Calculated properties

DFT-r2SCAN gives Sn$_{2}$Pt$_{2}$Mg (space group Pmmn) a mean Bader basin volume (Mg) of 5.8 Å³, a mean Bader basin volume (Pt) of 25.9 Å³ and a mean Bader basin volume (Sn) of 20.5 Å³.

DFT-r2SCAN gives Ca2MgAg4Zn3 (space group P-4m2) a mean Bader basin volume (Ca) of 15.2 Å³, a mean Bader basin volume (Mg) of 7.7 Å³, a mean Bader basin volume (Ag) of 27.3 Å³ and a mean Bader basin volume (Zn) of 20.2 Å³.

r2SCAN+rVV10 gives In3AsSe3 (space group Cm) a mean Bader basin volume (In) of 21.7 Å³, a mean Bader basin volume (As) of 31.8 Å³ and a mean Bader basin volume (Se) of 35.8 Å³.

r2SCAN+rVV10 predicts that AlNaCs$_{2}$P$_{2}$ (space group Ibam) has a mean Bader basin volume (Cs) of 37.4 Å³, a mean Bader basin volume (Na) of 9.5 Å³, a mean Bader basin volume (Al) of 6.9 Å³ and a mean Bader basin volume (P) of 39.6 Å³.